ZrIr in No. 11, point defect Ir_Zr× (14-fold site), periodic cell with 32 atoms; DFT (PBEsol); density of states within about 0.4 eV of the Fermi level: 0.555 states/eV per atom
Co2AlGe2 in No. 164, point defect V_Co×, periodic cell with 30 atoms; DFT (PBEsol); density of states within about 0.4 eV of the Fermi level: 0.390 states/eV per atom
Ta2Si (ditantalum silicide) in No. 140, point defect Hf_Ta, substitution level 1/16; r2SCAN+D3(BJ); density of states within about 0.4 eV of the Fermi level: 0.530 states/eV per atom
La2Pd4CuGa3 in P-4m2; HISS; density of states within about 0.4 eV of the Fermi level: 0.508 states/eV per atom
WAlN2 in No. 156, point defect N_i×, periodic cell with 32 atoms; optB86b-vdW; density of states within about 0.4 eV of the Fermi level: 0.209 states/eV per atom
Ag4Sn2Se5 in P-1, P substituting for Se (next to 6 Sn), 1 in 15; DFT-LDA; density of states within about 0.4 eV of the Fermi level: 0.466 states/eV per atom
ZrCuAl in P31m, neutral Cu-on-Al antisite, 27-atom cell; DFT-LDA; density of states within about 0.4 eV of the Fermi level: 0.592 states/eV per atom
ordered Al0.5In1.5Cu in No. 42; DFT-LDA; density of states within about 0.4 eV of the Fermi level: 0.365 states/eV per atom
ZrTa3C4 in Pmmm, neutral Ta vacancy (site 2 of 2), 32-atom cell; HISS; density of states within about 0.4 eV of the Fermi level: 0.178 states/eV per atom
TiSnPt2Se8 in P3m1; r2SCAN meta-GGA; density of states within about 0.4 eV of the Fermi level: 0.192 states/eV per atom
SrCu in No. 62, point defect Sr_i×, periodic cell with 32 atoms; r2SCAN meta-GGA; density of states within about 0.4 eV of the Fermi level: 0.563 states/eV per atom
Sc2CoGa in Fm-3m, neutral Co vacancy, 32-atom cell; LDA (VWN) (remark: not the ground state); density of states within about 0.4 eV of the Fermi level: 0.721 states/eV per atom; spin polarisation near the Fermi level: 0.66 %; net spin moment of the cell: 1.734 μB; largest spin moment on one atom: 1.234 μB
Hf2TaS2Se4 in P3m1, neutral Se vacancy (site 4 of 4), 36-atom cell; r2SCAN+D3(BJ); density of states within about 0.4 eV of the Fermi level: 0.200 states/eV per atom
Sn5Ge7 in Cm, In substituting for Sn (site 2 of 5), 1 in 10; HSE06 hybrid DFT; density of states within about 0.4 eV of the Fermi level: 0.132 states/eV per atom
Ca8PN4 in No. 216, point defect C_N, 6.25% C substitution; r2SCAN meta-GGA (remark: doubtful: the average over energy may be far from the value at the Fermi level itself, and can even change the other way); density of states within about 0.4 eV of the Fermi level: 0.243 states/eV per atom
Ca2La2Ru in No. 123, point defect C_i×, periodic cell with 30 atoms; r2SCAN+SOC; density of states within about 0.4 eV of the Fermi level: 0.838 states/eV per atom
Ge2Si3C2 in R3m; r2SCAN meta-GGA; density of states within about 0.4 eV of the Fermi level: 0.131 states/eV per atom
FePd2Ni5 in No. 55; r2SCAN meta-GGA; density of states within about 0.4 eV of the Fermi level: 0.873 states/eV per atom; spin polarisation near the Fermi level: -68.40 %; largest spin moment on one atom: 3.316 μB
Pd3Ni4Ge4 in No. 44; r2SCAN+SOC; density of states within about 0.4 eV of the Fermi level: 0.407 states/eV per atom
WZn6 in No. 225, point defect Ag_Zn, substitution level 1/24; r2SCAN-L; density of states within about 0.4 eV of the Fermi level: 0.591 states/eV per atom
Ca2Rh2In7Sn in No. 1, pair in the close arrangement; r2SCAN+rVV10; density of states within about 0.4 eV of the Fermi level: 0.229 states/eV per atom
CaAcOsO6 in No. 149, point defect Br_O, substitution level 1/18; DFT (PBEsol); density of states within about 0.4 eV of the Fermi level: 0.463 states/eV per atom; spin polarisation near the Fermi level: 39.86 %; net spin moment of the cell: 3.961 μB
V6CrGe in Pm-3, neutral V vacancy, 32-atom cell; r2SCAN+rVV10; density of states within about 0.4 eV of the Fermi level: 0.966 states/eV per atom
SrCuO2 in No. 63, point defect As_O (3-fold site), substitution level 1/16; r2SCAN meta-GGA; density of states within about 0.4 eV of the Fermi level: 0.232 states/eV per atom